{"formula": "HfCp(NMe2)3 adsorbed on fluorinated monoclinic HfO2(-111), with 18.3 F per nm²", "case": "coverage 0.76 per nm², intact", "xc": "HSE06-D3//r2SCAN+rVV10", "remark": "not checked against measurements; the surface is metastable, as it has a lower form; a bond of the surface opens", "ΔE_ads (negative means binding) [eV]": -2.06}
{"formula": "HfO2 (polar orthorhombic, No. 29) doped with In and Nb on 12.5% and 12.5% of the cation sites respectively", "case": "0 GPa, Hf24In4Nb4O64 quasirandom supercell, single configuration", "xc": "LDA", "remark": "not checked against measurements", "bulk modulus (Voigt–Reuss–Hill average) [GPa]": 218, "Hill-averaged shear modulus [GPa]": 110}
{"formula": "planar-constrained hexagonal h-Ga0.75Sc0.25N with 8.33% of the cations replaced by Lu", "case": "0 GPa, Ga32Sc12Lu4N48 quasirandom supercell, single configuration", "xc": "LDA", "remark": "not checked against measurements", "energy relative to the wurtzite phase [meV per formula unit]": 195.8}
{"formula": "intermediate 2 of the Si(OSiH3)2Cl-OSiH3 + HF2⁻ reaction in water (Si–O scission, cluster model of SiO2)", "case": "3 further explicit waters, etchant at 1 mol/L, associative path; at this point: adduct", "xc": "B3LYP-D4/C-PCM", "r(Si–O_leaving) [Å]": 1.854, "interatomic distance between Si and F in the new bond [Å]": 1.625, "bond angle between the newly attached and departing groups [degrees]": 88}
{"formula": "loss of one H atom from adsorbed CH3N(CH)CH3 to the Al/Ni-terminated NiAl(110) surface, leaving CH3N(C)CH3* and H*", "xc": "rev-vdW-DF2", "remark": "not checked against measurements", "surface reaction energy ΔE, each adsorbate in its own cell [eV]": -0.01}
{"formula": "monoclinic ZrO2", "sg": "P2_1/c", "case": "fluorine atom occupying an oxygen lattice site (FO), 3-fold O site, q = +1, 1e20 cm⁻³ defects, no phonon-carrier scattering, a < b < c setting", "xc": "r2SCAN + T-matrix and Boltzmann transport", "remark": "this method missed its lab check on dopants that give free carriers; the defect's scattering is probably a little low; the host's anharmonic force constants fit less well than usual", "lattice contribution to the thermal conductivity parallel to a at 300 K [W m-1 K-1]": 10.2, "κ_ph (∥ b, T = 300 K) [W m-1 K-1]": 11.9, "lattice thermal conductivity κ_L along c* at 300 K [W m-1 K-1]": 9.06}
{"formula": "a-In–Ga–Zn–O with cation ratio In:Ga:Zn = 1:1:4", "case": "In atom (bonded to 6 O; 3.96 Å from the defect) at an O vacancy (charge +2; the missing O was bonded to 1 In, 1 Ga and 1 Zn; nearest metals In at 2.2 Å, Zn at 2.3 Å, Ga at 2.8 Å, Zn at 3.1 Å and Zn at 3.4 Å)", "xc": "r²SCAN", "remark": "not checked against measurements; a learned potential made the glass; without the cell's charged background, about 0.2 eV higher per unit of positive charge; with the core hole its sign may differ", "initial-state indium 1s core-electron binding energy minus its mean value in the film without defects [eV]": -0.17, "In 1s BE shift (initial state only, same atom, defective minus pristine) [eV]": 0.01}
{"formula": "amorphous InGaZnO4 (a-InGaZnO4)", "case": "Zn atom (bonded to 4 O; to 5 O without the defect; 2.31 Å from the defect) at an O vacancy (charge 0; the missing O was bonded to 1 In, 1 Ga and 2 Zn; nearest metals Ga at 1.7 Å, Zn at 1.8 Å, Zn at 2.3 Å, In at 2.4 Å and Zn at 3.2 Å)", "xc": "HSE06 on r2SCAN geometries", "remark": "such values missed their lab check; a learned potential made the glass", "⁶⁷Zn C_Q [MHz]": -35.5}
{"formula": "cubic C", "sg": "Fd-3m", "case": "substitutional yttrium (YC), ground-state configuration in each charge state", "xc": "DD-r2SCAN", "(−1/0) acceptor level above the valence band [eV]": 2.51, "dε(0/-1)/dP, referenced to the VBM [meV/GPa]": 2, "pressure coefficient of the (0/-1) transition level relative to the conduction band, as depth below the CBM [meV/GPa]": 3}
{"formula": "amorphous Al2O3 surface with an OH density of 7.2 nm⁻²", "case": "isopropoxodimethylaluminium adsorbed on a full inhibitor layer of bis(dimethylamino)dimethylsilane (bound by SiMe2(NMe2)2 + H* → SiC4H12N* + C2H7N; 1.8 per nm²), in-plane cell area 1.11 nm², pressure of the gas 10 Pa", "xc": "transition-state theory on optB88-vdW//r2SCAN+rVV10", "remark": "not checked against measurements; one patch of a glass that a learned potential made; the slab has a lower form; with estimated vibrations", "log10 of the equilibrium fractional coverage by the intact molecule at 250 °C, ignoring reactions": 0.0}
{"formula": "N on Se's site in free-standing monolayer 1T-SnSe2", "xc": "r2SCAN+rVV10+SOC", "remark": "such values missed their lab check", "(+1/+2) double donor level above the valence band [eV]": -0.68, "(+1/+2) double donor level below the conduction band [eV]": 1.75, "(+2/+1) transition level referenced to vacuum [eV]": -6.97, "(0/+1) donor level above the valence band [eV]": 0.34, "(0/+1) donor level below the conduction band [eV]": 0.74, "(+1/0) transition level referenced to vacuum [eV]": -5.95}
{"formula": "gas-phase ion-pair formation e⁻ + Ti(MeCp)I3 → TiI3⁻ + MeCp⁺ + e⁻", "xc": "r2SCAN-D4//ωB97X-D3(BJ)", "remark": "not checked against measurements; the double hybrid and the other functionals disagree; a ground state's spin is unsure", "0 K thermochemical limit for the reaction [eV]": 8.79}
{"formula": "F2 on a hydroxylated hexagonal La2O3(0001) slab with 10.0 surface OH per nm²", "case": "coverage 0.83 per nm², reacted: split into 2 × F (on La), 1 F-F bond opened", "xc": "RPBE-D3//r2SCAN+rVV10", "remark": "not checked against measurements; one of several forms of this termination; the surface is metastable, as it has a lower form", "reactive adsorption energy from the gas (negative if exothermic) [eV]": -5.16}
{"formula": "the aqueous cleavage of the Si-N bond of Si(NHSiH3)3-NH2 (a cluster model of silicon nitride) by water (helped by H2PO4⁻)", "case": "3 further explicit waters, etchant at 1 mol/L, associative path", "xc": "PBE0-D3(BJ)/SMD//B3LYP-D4", "remark": "this method missed its lab check; in ωB97M-V/SMD it lies below a neighboring minimum, so is no barrier from that side", "ΔG of TS2 vs. separated reactants (Si–N cleavage, 25 °C) [kJ mol⁻¹]": 7.8}
{"formula": "Si at the Σ5 [001] symmetric tilt grain boundary with (310) boundary plane in fcc Ir", "case": "interstitial segregant, 1.07 atoms/nm² of boundary", "xc": "PBEsol+SOC + Landauer transport", "remark": "the same calculation in r2SCAN missed its lab check on pure metals' clean boundaries; may not be converged", "solute contribution to the specific grain boundary resistance [fΩ m²]": -0.049, "specific resistance [fΩ m²]": 0.777, "mean electron reflectivity [%]": 60.3, "area-normalised Landauer conductance, G/A [×10¹⁵ S/m²]": 0.7755}
{"formula": "cubic In4AsP3", "sg": "P-43m", "case": "hydrogen atom occupying a phosphorus lattice site (HP), chemically ordered alloy", "xc": "G0W0@r2SCAN + r2SCAN+rVV10 relaxation energies", "remark": "not converged with the cell's size; not checked against measurements", "(0/+2) transition level above the valence band [eV]": 0.46}